Calculated properties

crystal & space group & method & result \\
\hline
HfIn5Rh6 & Cmmm & DFT (r2SCAN) & spectral reflectance R(λ) at 450 nm 50 %; spectral reflectance R(λ) at 550 nm 49 %; spectral reflectance R(λ) at 633 nm 48 %; spectral reflectance R(λ) at 650 nm 48 % \\
EuN4Si2Sr & I-4 & DFT (r2SCAN) & magnetization 0.78 T \\
AlB4Cr2V & Pmmm & DFT (r2SCAN) & net magnetic moment μ 0.0 μB/atom \\
Cs2CeCl6 & P-3m1 & hybrid DFT (HSE06) & theoretical band gap E_g 3.2 eV \\
CsO4Rb2U & C2/m & r2SCAN+U & U 5f electron count per atom (filled states) 2.6; occupied U 5f band centre relative to the VBM -1.46 eV; O 2p electron count per atom (filled states) 4.9; occupied O 2p band centre relative to the VBM -2.67 eV \\
Cr3S2Se2 & C2/m & DFT (r2SCAN) & Cr-3d N(E_F) per eV per Cr atom 0.26; Se-4p N(E_F) per eV per Se atom 0.12; S-3p N(E_F) per eV per S atom 0.11 \\
Ca2O8V3 & P63 & r2SCAN+U shifted to the HSE06 gap & ordinary-ray index of refraction at a wavelength of 589 nm 2.23; refractive index at 589 nm for light polarized along c 2.02 \\
AuCaSi3Sr & Fmmm & DFT (r2SCAN) & Au 5d electron count per atom (filled states) 9.7; gold 5d band centre (filled states only, Fermi level at zero) -5.54 eV; Si 3p electron count per atom (filled states) 3.5; silicon 3p band centre (filled states only, Fermi level at zero) -3.23 eV \\